DFT results

r2SCAN+rVV10 run on clean Ru(0001), reaction [C4H7O]* + Hf(MeCp)2Me(OMe) → Me* + [C4H7O]Hf(MeCp)2(OMe)* (Hf(MeCp)2Me(OMe) = methoxo(methyl)bis(methylcyclopentadienyl)hafnium) at a full inhibitor layer of butanal (bound by butanal → C4H7O* + ½ H2; 3.8 per nm²), less one molecule per cell,, supercell area of 1.57 nm² (remark: not checked against measurements) finished: reaction energy from the separated reactants to the adsorbed products = -1.63 eV
RPBE//rev-vdW-DF2 run on the reaction RhI* → Rh* + I* on Si-terminated MnP-type RhSi(011) (axes b < a < c) (remark: this method puts whole depositions too far uphill) finished: ΔE_rxn (species adsorbed separately) = 0.61 eV
r2SCAN+rVV10 run on non-crystalline TiO2 with 4.1 surface OH groups per square nanometer, reaction O-H* + Hf(NMe2)4 → O-Hf(NMe2)3* + HNMe2 (Hf(NMe2)4 = tetrakis(dimethylamido)hafnium) at a full inhibitor layer of acetic acid (bound by AcOH + OH* → C2H3O2* + H2O; 4.1 per nm²), less one molecule per cell,, supercell area of 1.46 nm² (remark: not checked against measurements; one patch of a glass that a learned potential made) finished: reaction energy from the separated reactants to the adsorbed products = -2.44 eV, ΔE_rxn (separated reactants → separated products) = -1.73 eV
r2SCAN+rVV10//rev-vdW-DF2 run on Mo(PF2)(PF3)3* dissociation into Mo(PF2)(PF3)2* and PF3* on Mo(110) (remark: this method puts whole depositions too far uphill) finished: ΔE_rxn (species adsorbed separately) = -0.22 eV
RPBE//r2SCAN+rVV10 run on fluorinated (111) surface of bixbyite In2O3 bearing 3.4 bridging fluorine atoms per square nanometer, etch step HBr(g) → Br (on 3 In) + H (on 1 O) (HBr splitting its H-Br bond, starting over In and O), in-plane cell area of 1.78 nm² (remark: not checked against measurements) finished: reaction energy ΔEr (product relative to isolated reactants) = -1.16 eV
r2SCAN+rVV10 run on Si22C22O33H66 model of organosilicate glass (SiCOH) with a methyl-to-silicon ratio of 1, reaction Si-O + H2O → Si-OH + H-O of one molecule with one Si-O bond, one site selected for a low-lying transition state and product, d(Si–O) = 1.65 Å, ∠Si–O–Si = 128°, attacked Si with 3 O and 1 C neighbors, leaving O with 2 Si (remark: this method missed its lab check on reaction energies; the glass is a bond-switching model) finished: product-state energy with the free molecule plus empty glass as the zero of energy (negative = more stable) = -0.59 eV
rev-vdW-DF2 run on TiNI3* → TiI3* + N* on TiN(100) (N/Ti-terminated) (remark: this method puts whole depositions too far uphill) finished: ΔE_rxn (species adsorbed separately) = 2.48 eV
rev-vdW-DF2 run on cleavage of adsorbed SiF2I into adsorbed SiFI and one F adatom on the Si-terminated (021) face of TiSi2 in the C49 structure (lattice constants ordered a < c < b) (remark: not checked against measurements; a pose with a barely broken bond is lower) finished: ΔE_rxn (species adsorbed separately) = -0.09 eV
RPBE//r2SCAN+rVV10 run on bare cubic TaN(100), distorted, reaction Hf(MeCp)2Me(OMe) → Hf(MeCp)2(OMe)* + Me* (Hf(MeCp)2Me(OMe) = methoxo(methyl)bis(methylcyclopentadienyl)hafnium), supercell area of 1.54 nm² (remark: not checked against measurements; a structure isn't fully relaxed; its electronic state is in doubt; the ideal slab's distortion is peculiar to this cell) finished: reaction energy from the separated reactants to the adsorbed products = 0.67 eV
rev-vdW-DF2 run on reaction Ni(tmeda)Cl* → NiCl* + tmeda* on Ni-terminated δ-Ni2Si(100) (axes b < a < c), tmeda: tetramethylethylenediamine (remark: this method puts whole depositions too far uphill) finished: ΔE_rxn (species adsorbed separately) = -0.50 eV
rev-vdW-DF2 run on reaction Ni(cyclo[C(CHCH3)CHCHCHCH])(EtCp)* → Ni(EtCp)* + cyclo[C(CHCH3)CHCHCHCH]* on Al/Ni-terminated NiAl(110) (remark: this method puts whole depositions too far uphill) finished: ΔE_rxn (species adsorbed separately) = -1.13 eV
RPBE//rev-vdW-DF2 run on reaction W(N(CH3)2)2* + O* → W(CH3NCH2)(N(CH3)2)* + OH* on W(110) (remark: this method puts whole depositions too far uphill) finished: ΔE_rxn (species adsorbed separately) = 0.75 eV